transition-state theory on RPBE//r²SCAN+rVV10 gives the reaction N-AlCl2* + NH3 → N-AlCl(NH2)* + HCl (co-reactant's ligand exchange; following N-H* + AlCl3 → N-AlCl2* + HCl; the grafted Al is bonded to one N and two NH2 of the surface) on AlN(10-10), with one NH2 on each top Al and one H on each top N (0.93 nm² cell) (remark: r2SCAN+rVV10 missed its lab check on barriers; a higher saddle may lie on the way; the products lie above the transition state) a log rate (base 10, s⁻¹ per free site) with the gas at 1 Torr as the initial state, at 100 °C of -11.4, a log rate (base 10, s⁻¹ per free site) with the gas at 1 Torr as the initial state, at 200 °C of -8.6, a log rate (base 10, s⁻¹ per free site) with the gas at 1 Torr as the initial state, at 300 °C of -6.8 and a log rate (base 10, s⁻¹ per free site) with the gas at 1 Torr as the initial state, at 400 °C of -5.5.
LAK gives an N vacancy in an m-ZrO₂(010) stack contacted on both sides by TiN(001) electrodes (within the electrode, d = 4.2 Å from interface 1, site with 6 Ti bonds, 9.2×10¹³ cm^-2) (remark: one site in one model; the oxide holds a little charge at the Fermi level; only its sign was checked against measurements) a Δφbn (positive if EWF rises) of -0.01 eV.
r²SCAN+rVV10 predicts that a substrate-free film of 4 cation layers cut parallel to (0001) from a wurtzite-type GaN crystal (P63mc) (OH⁻/H⁺ adsorbed on the positive/negative polar surface, 3 of each per 2×2 supercell of area 35 Å²) (remark: not checked against measurements) has an effective coordination number (ECoN) of cation layer 1 from the positive polar face of 4.5, an effective coordination number (ECoN) of cation layer 2 from the positive polar face of 4.0, an effective coordination number (ECoN) of cation layer 3 from the positive polar face of 4.0 and an effective coordination number (ECoN) of cation layer 4 from the positive polar face of 4.0.
HSE06 ΔSCF on r²SCAN+rVV10 geometries gives a surface Si atom (bonded to 3 Si, and to Cl of the adsorbate; 0.3 Å below the adsorbate-free surface's top heavy atom; one of 2 alike) beside reacted HfCl4 (split into Cl2Hf (on Si) and 2 × Cl (on Si)) on bare Si(100) slab with p(2×2) dimer buckling (adsorbed at an areal density of 0.85/nm²) (remark: its lab check passed, but had no case like this; other products may be lower) a Si 2p3/2 core ionization energy (relative to the vacuum level of the surface with no adsorbate, calibrated using one experimental peak) of 105.14 eV and an EB(Si 2p3/2) − EB(substrate Si 2p3/2) of 0.85 eV.
r²SCAN gives a Ga atom (neighbours O at 1.82, 1.85, 1.86 and 1.91 Å; nearest metal Ga at 2.76 Å; 1.93 Å from the defect) at an O vacancy (charge +2; the missing O was bonded to 1 In and 2 Ga; nearest metals Ga at 1.9 Å, Ga at 2.2 Å, In at 2.7 Å, Ga at 3.2 Å and Zn at 3.5 Å) in low-density a-InGaZnO₄ (ρ = 5.24 g/cm³) (remark: not checked against measurements; a learned potential made the glass; without the cell's charged background, about 0.2 eV higher per unit of positive charge; with the core hole its sign may differ) a Ga 1s XPS binding energy shift (initial-state approximation) referenced to the mean of all Ga sites in the defect-free film of 0.86 eV and a ΔEB(Ga 1s, initial state) with respect to the same site in the defect-free cell of 0.68 eV.
r²SCAN+rVV10 predicts that layered hexagonal (held flat) GaN with Lu on 8.33% of the cation sites (clamped to the wurtzite phase's (0001) plane at -1% biaxial strain, one quasi-random Ga44Lu4N48 cell) has a cell volume per cation of 22.97 Å^3, a ratio of lattice constants c/a of 1.636 and a mean biaxial stress (tension positive) of -22.2 GPa.
ωB97X-D3(BJ) gives the gas-phase abstraction Rh(EtCp)(chd) + H → Rh(cyclo[C(CHCH3)CHCHCHCH])(chd) + H2 (chd: 1,3-cyclohexadiene) a q_Hirshfeld(Rh) in product 1 of 0.33 e, a d(H–H) of the new bond in the second product of 0.76 Å and a Mayer bond index for the second product's new H-H bond of 1.00.
r²SCAN on r²SCAN+rVV10 geometries gives a C atom (in C2H3O2; bonded to 2 O and C) of reacted acetic acid (split into C2H3O2 (on Hf) and H (on O)) on hydroxyl-covered monoclinic HfO₂(001) with a bridging OH density of 7.6 × 10¹⁴ cm⁻² (adsorbed at an areal density of 0.95/nm²) (remark: other products may be lower) a Bader charge on C in the ground state of 1.64 e.
a collision-limit estimate on CCSD(T)//PBE0-D3(BJ) gives the gas-phase reaction TaCl4(OSiH3) → TaCl4 + OSiH3 (remark: not checked against measurements) a log10 of an upper bound on the high-pressure rate constant in s⁻¹ at 200 °C of -32.0, a log10 of an upper bound on the high-pressure rate constant in s⁻¹ at 300 °C of -23.1 and a log10 of an upper bound on the high-pressure rate constant in s⁻¹ at 400 °C of -16.9.
r²SCAN on HSE06 geometries predicts that C_Si–Al_Si in α-quartz SiO₂ in P3₂21, No. 154 (charge +1, spin 1, about C1 symmetry, nucleus: O with 1 Si at 1.66 Å, with the most spin) has an eQV_zz/h at the ¹⁷O nucleus of -15.3 MHz and a ∫(ρ↑ − ρ↓) dV over the atom's Voronoi cell of 0.902 electrons.
scalar-relativistic r²SCAN gives an isolated neutral Mn–Rh atom pair (lowest of the calculated electronic states) an energy of the HOMO with the atoms 0.25 Å apart of -1.64 eV, an energy of the HOMO with the atoms 0.3 Å apart of -4.28 eV, an energy of the HOMO with the atoms 0.35 Å apart of -3.88 eV, an energy of the HOMO with the atoms 0.4 Å apart of -3.80 eV, an energy of the HOMO with the atoms 0.45 Å apart of -4.20 eV and an energy of the HOMO with the atoms 0.5 Å apart of -4.04 eV.
r²SCAN+rVV10 predicts that wurtzite AlN co-doped with In (8.33% of cation sites) and La (8.33% of cation sites) (cell and ions relaxed to zero stress, single Al₄₀In₄La₄N₄₈ SQS cell) has a vL along c at constant D of 9.09 km/s.
HSE06 ΔSCF on r²SCAN geometries predicts that the nearest metal to an H on metal at interstitial H (charge -1) in amorphous In-Ga-Zn-O (In:Ga:Zn = 3:1:1) (remark: not checked against measurements; a learned potential made the glass; some sites include a lasting rearrangement of the glass; most sites probably have a lower form) has a 1σ spread of the Zn 2p core-level binding-energy shift over 4 sites where that atom is Zn of 0.24 eV.
LAK on r²SCAN geometries predicts that a Ga atom (neighbours O at 1.84, 1.84, 1.87 and 1.87 Å; nearest metal Zn at 2.86 Å; 3.72 Å from the defect) at interstitial H (charge +1; as a hydroxyl; nearest metals Zn at 2.3 Å, Zn at 2.3 Å, Zn at 2.5 Å, In at 2.6 Å and In at 2.7 Å) in amorphous In-Ga-Zn-O (In:Ga:Zn = 3:1:2) (remark: such values missed their lab check; a learned potential made the glass) has a C_Q (e²qQ/h) of ⁷¹Ga of 10.9 MHz and an electric field gradient asymmetry parameter of 0.30.
r²SCAN-D4/SMD//B3LYP-D4 predicts that the aqueous oxidation of the Si-Si bond of Si(OH)-Si across the dimer of a nine-atom cage cut from Si(100) and capped with H (a cluster model of silicon) by peracetic acid (3 further explicit waters, etchant at 1 mol/L, multistep oxidation) (remark: this method missed its lab check) has an overall free-energy barrier ΔG‡ (25 °C, largest climb from the reactants or any earlier minimum) of 62.1 kJ mol⁻¹ and a log10(k_Eyring/s⁻¹) per bond at 25 °C with 1 mol/L etchant of 1.9.
B2GP-PLYP-D3(BJ)//ωB97X-D3(BJ) predicts that the gas-phase dissociative electron attachment e⁻ + SiPh(OMe)3 → Si(OMe)3⁻ + Ph (remark: not checked against measurements) has a thermochemical onset at 0 K of 3.32 eV.